First-principles data

Formula; Space group; experiment; Theory; Birefringence; Refractive index
rhombohedral CaCu2SnGeTe4; #160; -; r2SCAN, of the electrons alone, at long wavelengths; 0.867; 4.529
KAs8O12(AsF6); Pmmm; -; HSE06, of the electrons alone, at long wavelengths; 0.243; 1.557
cubic TiV2O7; #205; -; r2SCAN+U, of the electrons alone, at long wavelengths; 0.000; 2.173
monoclinic RbKBa2Ti2Nb2O12; #6; -; r2SCAN, of the electrons alone, at long wavelengths; 0.116; 2.248
tetragonal LiYMgWN4; #82; -; r2SCAN, of the electrons alone, at long wavelengths; 0.133; 2.457
rhombohedral Pb3WO6; #146; -; HSE06, of the electrons alone, at long wavelengths; 0.169; 2.321
3C-SiC; -; "refractive index 2.65 (cubic, at 589 nm); SiC (phase not stated): size of the birefringence 0.043 (visible)"; r2SCANh, of the electrons alone, at long wavelengths; 0.000; 2.518
orthorhombic BOF; #61; -; r2SCAN, of the electrons alone, at long wavelengths; 0.092; 1.474
NiAs-type BeS; -; -; HSE06, of the electrons alone, at long wavelengths; 0.100; 2.841
rhombohedral Li4Ti3S8; #166; -; r2SCAN, of the electrons alone, at long wavelengths; 1.866; 3.923
orthorhombic LaGaN2; #33; -; r2SCAN, of the electrons alone, at long wavelengths; 0.144; 2.600
rhombohedral InTaO3; #148; -; r2SCANh, of the electrons alone, at long wavelengths; 0.118; 2.235
cubic Pa3Rh3Sb4; #220; -; r2SCAN, of the electrons alone, at long wavelengths; 0.000; 5.532
triclinic V2Mo2O11; #1; -; r2SCAN+U, of the electrons alone, at long wavelengths; 0.346; 2.225
monoclinic Ca2Hf3O8; #12; -; r2SCAN0, of the electrons alone, at long wavelengths; 0.158; 1.814
triclinic Mg2Ga2(CN2)5; #2; -; r2SCANh, of the electrons alone, at long wavelengths; 0.590; 1.904